compound; system; theory; remark; result
Al0.75Y0.133Ni0.117 metallic glass; -; r²SCAN; a learned potential made the glass; mass density 3.69 g/cc
amorphous B52N21H17Si10 at 1.729 g/cm³; -; r²SCAN+rVV10; a learned potential made the glass; "mean Z*_B 0.62 e; mean Z*_H -0.25 e; mean Z*_N -2.23 e; mean Z*_Si 1.73 e"
amorphous Nb78Si15Ti7 oxide; -; r²SCAN+rVV10; "a learned potential made the glass; the cells have voids; this method failed its lab check; its conductivities tend to be low"; "harmonic (Allen-Feldman) thermal conductivity at 100 K 0.375 W m⁻¹ K⁻¹; harmonic (Allen-Feldman) thermal conductivity at 150 K 0.504 W m⁻¹ K⁻¹; harmonic (Allen-Feldman) thermal conductivity at 200 K 0.594 W m⁻¹ K⁻¹; harmonic (Allen-Feldman) thermal conductivity at 250 K 0.659 W m⁻¹ K⁻¹; harmonic (Allen-Feldman) thermal conductivity at 400 K 0.774 W m⁻¹ K⁻¹; harmonic (Allen-Feldman) thermal conductivity at 500 K 0.813 W m⁻¹ K⁻¹"
amorphous Ta77Y23 oxide; -; r²SCAN+rVV10; a learned potential made the glass; "mass density 7.459 g/cc; Young's modulus E 95.359 GPa; avg. CN of cations 5.978; mean bond length 2.061 angstrom; ΔEf -3.222 eV atom⁻¹"
a-Si0.41B0.34Li0.25O1.46; -; r²SCAN+rVV10; a learned potential made the glass; "high-frequency relative permittivity (ε∞) 2.25; zero-frequency dielectric constant 4.84"
amorphous silicon aluminum oxynitride (Si0.95Al0.05O0.067N1.272); -; r²SCAN+rVV10; "a learned potential made the glass; this method failed its lab check; its conductivities tend to be low"; harmonic (Allen-Feldman) thermal conductivity at 600 K 1.88 W m⁻¹ K⁻¹
amorphous Ge50Ga16S34; -; r²SCAN+rVV10; a learned potential made the glass; "harmonic cV at 500 K 0.414 kJ/(kg K); harmonic cV at 600 K 0.418 kJ/(kg K)"
amorphous ZrO2; interstitial Cl, mean over sites; HSE; "this method missed its lab check; a learned potential made the glass; only 3 of 6 sites gave a value"; "vertical (Franck–Condon) +1 → 0 transition level above the VBM 4.85 eV; vertical charge transition level below the CBM, charge +1 to 0 0.35 eV"